Relaxed structures from a DFT study of Be on Al's site next to Sc on Al's site in AlN (P63mc)

They can include metastable forms, forms that only their symmetry keeps from distorting, and reference structures, such as a clean host or a free molecule. Many lattices were held, and may come from another functional. Learned potentials proposed many of the starting structures, and made any amorphous part.

A supercell with the defect (78 Al, 1 Be, 80 N and 1 Sc atoms, charge +1, net moment 2 μB), relaxed in HSE06:
160
Lattice="-12.4285 0 0 6.2142 -5.3817 9.9579 -1.5536 13.4542 0" pbc="T T T"
Al -6.195 1.827 0.004
Al -3.099 1.795 0.001
Al -10.879 4.492 0.002
Al -4.647 4.495 0.007
Al -1.548 4.475 0.004
Al -12.436 7.154 0.007
Al -6.201 7.166 0.006
Al -3.097 7.183 0.005
Al -10.91 9.78 0.031
Al -7.733 9.84 0.004
Al -4.644 9.867 0.001
Al -6.172 12.557 0.002
Al -3.074 12.574 0.002
N -4.655 -0.897 1.899
N -1.549 -0.895 1.898
N -9.319 1.802 1.896
N -6.213 1.792 1.901
N -3.102 1.791 1.901
N 0.003 1.798 1.898
N -10.874 4.488 1.901
N -7.767 4.485 1.895
N -4.656 4.486 1.911
N -1.551 4.488 1.906
N -9.321 7.178 1.895
N -6.208 7.173 1.91
N -3.103 7.176 1.909
N -0.002 7.177 1.907
N -10.869 9.86 1.905
N -7.764 9.864 1.899
N -4.652 9.868 1.904
N -1.551 9.866 1.9
N -7.773 -0.905 1.961
N -10.868 -0.898 2.151
Al -7.768 0.908 2.504
Al -4.657 0.899 2.489
Al -1.549 0.9 2.493
Al -10.871 0.959 2.507
Al -9.318 3.599 2.488
Al -6.214 3.589 2.484
Al -3.102 3.584 2.486
Al 0.001 3.594 2.488
Al -10.873 6.279 2.49
Al -7.768 6.276 2.479
Al -4.654 6.278 2.496
Al -1.555 6.278 2.499
Al -9.307 8.96 2.497
Al -6.207 8.971 2.485
Al -3.106 8.963 2.495
Al -0.005 8.965 2.503
Al -1.601 11.634 2.51
Al -7.75 11.657 2.5
Al -4.659 11.663 2.489
Al -10.831 11.621 2.555
N -9.319 -1.804 4.429
N -6.207 -1.793 4.396
N -3.102 -1.788 4.388
N -0.001 -1.793 4.403
N -7.769 0.901 4.399
N -4.659 0.898 4.39
N -1.549 0.897 4.393
N 1.558 0.902 4.402
N -9.322 3.588 4.389
N -6.219 3.584 4.383
N -3.102 3.583 4.386
N 0.004 3.587 4.389
N -7.776 6.277 4.378
N -4.658 6.28 4.413
N -1.558 6.281 4.411
N 1.554 6.279 4.388
N -9.32 8.972 4.392
N -6.215 8.979 4.38
N -3.103 8.966 4.408
N 0.004 8.971 4.394
Al -6.232 7.186 4.941
Al -7.757 -0.893 4.988
Al -4.657 -0.894 4.982
Al -1.557 -0.891 4.989
Al 1.554 -0.893 4.994
Al -9.314 1.8 4.991
Al -6.213 1.791 4.978
Al -3.105 1.79 4.979
Al -0.002 1.797 4.987
Al -7.77 4.484 4.969
Al -4.661 4.465 4.951
Al -1.55 4.476 4.974
Al 1.555 4.485 4.979
Al -9.324 7.175 4.974
Al -3.106 7.176 4.996
Al 0.007 7.175 4.978
Al -7.767 9.87 4.982
Al -4.664 9.874 4.97
Al -1.545 9.865 4.986
Al 1.556 9.854 5.002
N -6.246 7.191 6.836
N -6.215 -3.586 6.881
N -3.117 -3.578 6.868
N 0.012 -3.582 6.876
N 3.11 -3.591 6.892
N -7.765 -0.898 6.886
N -4.661 -0.894 6.88
N -1.552 -0.897 6.887
N 1.558 -0.893 6.887
N -6.216 1.787 6.877
N -3.106 1.792 6.883
N 0.004 1.79 6.883
N 3.11 1.797 6.888
N -7.767 4.485 6.873
N -4.668 4.458 6.854
N -1.55 4.471 6.873
N 1.556 4.485 6.881
N -9.325 7.179 6.873
N 0.008 7.18 6.874
N -3.125 7.167 6.962
Al -4.729 6.249 7.332
Al -7.781 6.278 7.441
Al -3.107 9.019 7.449
Al -6.212 -1.792 7.473
Al -3.111 -1.784 7.47
Al 0.007 -1.785 7.476
Al 3.111 -1.793 7.475
Al -7.768 0.893 7.472
Al -4.661 0.897 7.468
Al -1.55 0.899 7.472
Al 1.559 0.899 7.477
Al -6.225 3.573 7.452
Al -3.105 3.585 7.458
Al 0.009 3.581 7.47
Al 3.109 3.59 7.472
Al -1.515 6.256 7.451
Al 1.561 6.279 7.469
Al -6.217 8.979 7.452
Al 0.004 8.97 7.476
Al 3.11 8.971 7.472
N -1.552 -4.359 9.333
N -5.014 6.178 9.279
N -1.452 6.225 9.339
N -4.652 -4.55 9.372
N 1.557 -4.484 9.374
N 4.668 -4.481 9.37
N -6.205 -1.807 9.374
N -3.121 -1.781 9.368
N 0.015 -1.769 9.374
N 3.112 -1.794 9.375
N -4.662 0.906 9.371
N -1.551 0.905 9.373
N 1.568 0.903 9.376
N 4.662 0.89 9.373
N -6.23 3.57 9.359
N -3.112 3.614 9.368
N 0.023 3.571 9.372
N 3.128 3.601 9.373
N -7.713 6.311 9.355
N 1.597 6.281 9.37
Be -6.326 7.245 9.538
Sc -3.191 7.149 9.855
Al -6.2 -3.611 9.955
Al -3.132 -3.568 9.955
Al -1.555 -0.895 9.954
Al -3.104 1.793 9.955
Al 4.676 4.512 9.955
